GGA-PBE run on Nb2MnCoSb2 (R3m), neutral Mn-on-Co antisite, 24-atom cell (remark: doubtful: the moment doesn't fit the electron count, so bands are partly filled on this k-mesh) finished: total spin moment per cell = 1.85 μ_B, maximum local spin moment = 0.653 μ_B
GGA-PBEsol run on InN5Sc3Y (Cm, #8), V_Sc[0] (site 3 of 3), 30-atom cell (remark: doubtful) finished: total spin moment per cell = 0.246 μ_B, maximum local spin moment = 0.028 μ_B
LDA run on AlGaP2 (I-42d, #122), V_Al[0], 32-atom cell (remark: doubtful) finished: total spin moment per cell = 0.000 μ_B, maximum local spin moment = 0.000 μ_B
GGA-PBE run on O6TeW (R-3, #148), Ta_Te, under +1% of biaxial strain in the (0001) plane (on the ordered crystal's own axes), 1 in 4 (remark: doubtful: the moment doesn't fit the electron count, so bands are partly filled on this k-mesh) finished: total spin moment per cell = 0.852 μ_B, maximum local spin moment = 0.044 μ_B
GGA-PBEsol run on As3Ga3In2Sb2 (P1, #1), Ge_Sb (next to 1 Ga and 3 In), 1 in 6 (remark: doubtful) finished: total spin moment per cell = 0.314 μ_B, maximum local spin moment = 0.035 μ_B
PBE+D3(BJ) run on TiSn2Se6 (P-3m1), In substituting for Sn, 1 in 8 (remark: doubtful) finished: total spin moment per cell = 0.979 μ_B
GGA-PBE run on InTe, Sb substituting for Te in a sheet, 1 in 18 (remark: doubtful: the moment doesn't fit the electron count, so bands are partly filled on this k-mesh) finished: total spin moment per cell = 0.505 μ_B, maximum local spin moment = 0.072 μ_B
WC run on BS3Tl (P21/c, #14), Si_Tl, 12.5% Si finished: total spin moment per cell = 1 μ_B, maximum local spin moment = 0.159 μ_B
r²SCAN run on CCoO3 (R-3c, #167), V_C[0], 40-atom cell (remark: doubtful: the moment doesn't fit the electron count, so bands are partly filled on this k-mesh) finished: total spin moment per cell = 0.992 μ_B, maximum local spin moment = 2.619 μ_B
LDA run on In4S2SeTe (P3m1, #156), Br_S (site 2 of 2), 1 in 8 (remark: doubtful) finished: total spin moment per cell = 0.001 μ_B, maximum local spin moment = 0.000 μ_B
GGA-PBEsol run on Ge3N8Si3 (C2, #5), Sb_Ge (site 1 of 2), 1 in 6 (remark: doubtful) finished: total spin moment per cell = 0.110 μ_B, maximum local spin moment = 0.018 μ_B
GGA-PBEsol run on O3SiZn (Imm2, #44), V_Zn[0], 30-atom cell finished: total spin moment per cell = 1.946 μ_B, maximum local spin moment = 0.185 μ_B
r2SCAN+D3(BJ) run on K2Se (I4/mmm), P substituting for Se, under +1.5% of biaxial strain in the (001) plane, 1 in 8 finished: total spin moment per cell = 1 μ_B, maximum local spin moment = 0.326 μ_B
r²SCAN run on Cs2Mg2Br3I3 (P-6m2), Ag substituting for Mg, 1 in 6 finished: total spin moment per cell = 1 μ_B, maximum local spin moment = 0.188 μ_B
PBE+D3(BJ) run on Sb2Se3 (Pnma, #62), Ti_Sb (6-fold site), 6.25% Ti finished: total spin moment per cell = 0.998 μ_B, maximum local spin moment = 0.664 μ_B
GGA-PBEsol run on MoTe8W3 (P-6m2, #187), As_Te (site 1 of 4), 12.5% As (remark: doubtful: the cells may differ in a second way, such as a distortion that only some of them made, so their differences needn't come from the stated change) finished: total spin moment per cell = 0.000 μ_B, maximum local spin moment = 0.000 μ_B
GGA-PBEsol run on rock-salt PbSe, Ga_Pb, 1 in 16 (remark: doubtful) finished: total spin moment per cell = 0.399 μ_B, maximum local spin moment = 0.087 μ_B
GGA-PBE run on AlBiFe2O6 (R3, #146), Pb_Bi, 1 in 4 finished: total spin moment per cell = 3 μ_B, maximum local spin moment = 3.505 μ_B
GGA-PBE run on β-Si3N4 (P63/m), O substituting for N (site 1 of 2), 1 in 16 (remark: doubtful) finished: total spin moment per cell = 0.108 μ_B, maximum local spin moment = 0.011 μ_B
GGA-PBE run on B2Te5 (I4/m, #87), Sb_Te (4-fold site), 1 in 20 (remark: doubtful: the moment doesn't fit the electron count, so bands are partly filled on this k-mesh) finished: total spin moment per cell = 0.834 μ_B, maximum local spin moment = 0.284 μ_B
GGA-PBE run on AlGaIn2O6 (P-6m2, #187), Pb_In, 1 in 8 (remark: doubtful) finished: total spin moment per cell = 0.091 μ_B, maximum local spin moment = 0.024 μ_B
r²SCAN run on MoRe2Se4 (P1, #1), Ru_Re (site 2 of 4), 1 in 8 finished: total spin moment per cell = 1 μ_B, maximum local spin moment = 0.519 μ_B
r2SCAN+D3(BJ) run on α-CdSO4 (Pmn21), neutral Cd vacancy, 24-atom cell finished: total spin moment per cell = 2 μ_B, maximum local spin moment = 0.299 μ_B
rev-vdW-DF2 run on BiS3Sb (Cm, #8), V_Sb[0] (5-fold site), 30-atom cell (remark: doubtful) finished: total spin moment per cell = 0.002 μ_B, maximum local spin moment = 0.000 μ_B